First-principles data

formula	symmetry	system	method	remark	result	observed
Tl3Cu5O4	C2	-	PBE	doubtful	hole effective mass (harmonic mean over directions) 1.059 m_e	-
HfPtS2Se2	#6	-	LDA	-	hole effective mass (harmonic mean over directions) 0.610 m_e	-
K2SbNbO6	#6	+1.5% shear strain between [100] and [010]	r2SCAN+rVV10	-	hole effective mass (harmonic mean over directions) 1.260 m_e	-
GeTiO3	#99	-	rev-vdW-DF2	-	hole effective mass (harmonic mean over directions) 0.642 m_e	-
RbCaBr3	Pm-3m	-	WC	-	hole effective mass (harmonic mean over directions) 1.320 m_e	-
HfZr2TiO8	I-42m	-	optB88-vdW	-	hole effective mass (harmonic mean over directions) 1.583 m_e	-
BaSrHfPbO6	#216	-	PBE	-	hole effective mass (harmonic mean over directions) 1.246 m_e	-
SnZrSe4	#82	+3% biaxial strain in the (001) plane	GLLB-SC	-	hole effective mass (harmonic mean over directions) 0.983 m_e	-
WMoS4	#6	-	LDA	-	hole effective mass (harmonic mean over directions) 0.678 m_e	-
HfWO5	#6	-	r2SCAN	-	hole effective mass (harmonic mean over directions) 2.197 m_e	-
CaMnF2I2	#166	-	LDA	-	hole effective mass (harmonic mean over directions) 1.907 m_e; maximum spin magnetic moment on a single atom 4.879 Bohr magnetons	-
alpha-quartz SiO2	P3121	-0.5% biaxial strain in the (0001) plane	PBE+D3(BJ)	doubtful	hole effective mass (harmonic mean over directions) 3.272 m_e	-
SnGeC2	#8	+1% biaxial strain in the (001) plane	TASK	-	hole effective mass (harmonic mean over directions) 0.352 m_e	-
cubic titanium(IV) oxide	#225	-	LAK	-	hole effective mass (harmonic mean over directions) 0.582 m_e	TiO2 (anatase, I41/amd): hole mass 0.8 m_e
Ca2Br3Cl	#6	+1.2% uniaxial strain along [001]	revTPSS	doubtful	hole effective mass (harmonic mean over directions) 1.637 m_e	-
GeSiO4	#109	-	PBE	-	hole effective mass (harmonic mean over directions) 1.279 m_e	-
Sc4AlInN6	#5	-	r2SCAN	-	hole effective mass (harmonic mean over directions) 0.564 m_e	-
Zr3TiSe8	#25	-	r2SCAN	-	hole effective mass (harmonic mean over directions) 0.315 m_e	-
WMoO6	P4/n	-	RPBE	doubtful	hole effective mass (harmonic mean over directions) 3.044 m_e	-
InGa2Al2As5	I-4m2	+3% biaxial strain in the (001) plane	r2SCAN+D3(BJ)	-	hole effective mass (harmonic mean over directions) 0.139 m_e	-
WMoS3Se	#8	-3% biaxial strain in the (100) plane, other dimensions held	PBE+D3(BJ)	-	hole effective mass (harmonic mean over directions) 0.906 m_e; energy relative to the unstrained structure 30.61 meV atom⁻¹; average in-plane stress (tensile positive) -9.508 GPa	-
SnZn5S6	#156	-	PBEsol	doubtful: the gap is so narrow that the bands may be inverted	hole effective mass (harmonic mean over directions) 0.542 m_e	-
Al2PAs	#156	+3.6% shear strain between [1-100] and [0001]	PBE	-	hole effective mass (harmonic mean over directions) 0.334 m_e	-
In2GaAlP4	#160	-	LDA	-	hole effective mass (harmonic mean over directions) 0.208 m_e	-